Calculated properties

PdNi5PtGe4 [No. 156], In_Ge (8-fold site), site fraction 1/12 / r²SCAN+SOC / near-Fermi-level density of states (DOS, window half-width ≈ 0.4 eV): 0.524 states/eV per atom
ordered La4Ge2.5Sn0.5 [No. 82], As_Ge (site 1 of 2), site fraction 1/10 / SOGGA / near-Fermi-level density of states (DOS, window half-width ≈ 0.4 eV): 0.656 states/eV per atom
TiRh3In2 [No. 123], Nb_Ti, site fraction 1/4 / PBEsol / near-Fermi-level density of states (DOS, window half-width ≈ 0.4 eV): 0.652 states/eV per atom
Ti2Pd [No. 69] / optB88-vdW / near-Fermi-level density of states (DOS, window half-width ≈ 0.4 eV): 0.790 states/eV per atom
Ca5In2 [No. 15] / PBEsol / near-Fermi-level density of states (DOS, window half-width ≈ 0.4 eV): 0.679 states/eV per atom
Hf2ZrTiSi8 [No. 21], V_Si⁰ (next to 2 Hf, 9 Si, 1 Ti and 2 Zr), supercell of 24 atoms / PBEsol / near-Fermi-level density of states (DOS, window half-width ≈ 0.4 eV): 0.441 states/eV per atom
YAg9Bi2 [No. 12], Y_Ag⁰ (site 1 of 3), supercell of 36 atoms / PBEsol / near-Fermi-level density of states (DOS, window half-width ≈ 0.4 eV): 0.432 states/eV per atom
Sr2Pd4CuGa3 [P-4m2], Zn substituting for Pd (site 1 of 3), 12.5% Zn / PBEsol / near-Fermi-level density of states (DOS, window half-width ≈ 0.4 eV): 0.461 states/eV per atom
TaMoTe4, 2D slab / HSEsol / near-Fermi-level density of states (DOS, window half-width ≈ 0.4 eV): 0.285 states/eV per atom
Ti5Ge [No. 65] / HSE06 / near-Fermi-level density of states (DOS, window half-width ≈ 0.4 eV): 0.725 states/eV per atom
TiS [P63/mmc], Mg substituting for Ti, 1 in 18 / r2SCAN / near-Fermi-level density of states (DOS, window half-width ≈ 0.4 eV): 0.645 states/eV per atom
TiRh3 [Pm-3m] / AM05 / near-Fermi-level density of states (DOS, window half-width ≈ 0.4 eV): 0.901 states/eV per atom
VBr2I [No. 63], Cl_Br, site fraction 1/16 / r²SCAN+D3(BJ)-ATM (remark: doubtful: the cells may differ in a second way, such as a distortion that only some of them made, so their differences needn't come from the stated change) / near-Fermi-level density of states (DOS, window half-width ≈ 0.4 eV): 0.337 states/eV per atom / spin polarization near the Fermi level: 99.26 %
2H-NbSe2 [P63/mmc], N substituting for Se, 1 in 16 / GFN1-xTB (tight binding) (remark: doubtful: it relaxed to a cell whose proportions differ from the given one's by over 8%) / near-Fermi-level density of states (DOS, window half-width ≈ 0.4 eV): 1.084 states/eV per atom
V5B2Ge [No. 69], Zn_Ge, site fraction 1/4 / r2SCAN / near-Fermi-level density of states (DOS, window half-width ≈ 0.4 eV): 0.512 states/eV per atom
Pt5SnSb [P4/mmm], Si substituting for Sb, 1 in 4 / r2SCAN / near-Fermi-level density of states (DOS, window half-width ≈ 0.4 eV): 0.319 states/eV per atom
MgNi2Cu3 [No. 191] / r2SCAN / near-Fermi-level density of states (DOS, window half-width ≈ 0.4 eV): 0.678 states/eV per atom
Ge3Sb2Se3Te3 [Cm] / HSE06 / near-Fermi-level density of states (DOS, window half-width ≈ 0.4 eV): 0.172 states/eV per atom
Fe3ZnAl4 [No. 123], C_i⁰, supercell of 32 atoms / r2SCAN (remark: doubtful) / near-Fermi-level density of states (DOS, window half-width ≈ 0.4 eV): 0.376 states/eV per atom / spin polarization near the Fermi level: -9.60 % / total spin moment m_s of the cell: 8.181 Bohr magnetons / maximum spin magnetic moment on a single atom: 2.316 Bohr magnetons
Ta4Co5IrAl6 [No. 42] / SOGGA / near-Fermi-level density of states (DOS, window half-width ≈ 0.4 eV): 0.949 states/eV per atom / spin polarization near the Fermi level: -5.02 % / maximum spin magnetic moment on a single atom: 0.649 Bohr magnetons
Na2TcI6 [R-3], Te substituting for I, 1 in 24 / LDA / near-Fermi-level density of states (DOS, window half-width ≈ 0.4 eV): 0.748 states/eV per atom
TaCrN [No. 157], S_N (site 2 of 2), site fraction 1/9 / r²SCAN+rVV10 / near-Fermi-level density of states (DOS, window half-width ≈ 0.4 eV): 0.647 states/eV per atom
Hf4ZrTiN6 [P3] / r2SCAN / near-Fermi-level density of states (DOS, window half-width ≈ 0.4 eV): 0.269 states/eV per atom
Y3AlC3 [No. 51], Cd_Al, site fraction 1/4 / HSE06 / near-Fermi-level density of states (DOS, window half-width ≈ 0.4 eV): 0.245 states/eV per atom
Ti2IrPtCu2Al2 [No. 115] / PBEsol / near-Fermi-level density of states (DOS, window half-width ≈ 0.4 eV): 0.533 states/eV per atom
Nb5Ru3 [P4/mmm] / HISS / near-Fermi-level density of states (DOS, window half-width ≈ 0.4 eV): 0.682 states/eV per atom
A15 Cr3Ir, Al_Ir, site fraction 1/8 / PBEsol / near-Fermi-level density of states (DOS, window half-width ≈ 0.4 eV): 1.238 states/eV per atom
Sc5Co2Au [No. 69], V_Co⁰ (site 2 of 2), supercell of 32 atoms / r2SCAN / near-Fermi-level density of states (DOS, window half-width ≈ 0.4 eV): 1.012 states/eV per atom
Y2Mo2O7 pyrochlore / SOGGA / near-Fermi-level density of states (DOS, window half-width ≈ 0.4 eV): 0.307 states/eV per atom / spin polarization near the Fermi level: 85.66 % / maximum spin magnetic moment on a single atom: 1.691 Bohr magnetons
MgPt2Al [No. 123] / PBEsol / near-Fermi-level density of states (DOS, window half-width ≈ 0.4 eV): 0.284 states/eV per atom
Ba2Zn3Ga4Sn [No. 115], V_Ga⁰ (site 2 of 3), supercell of 30 atoms / PBEsol / near-Fermi-level density of states (DOS, window half-width ≈ 0.4 eV): 0.361 states/eV per atom
Co2HfSi2 [I4/mmm] / LDA / near-Fermi-level density of states (DOS, window half-width ≈ 0.4 eV): 0.575 states/eV per atom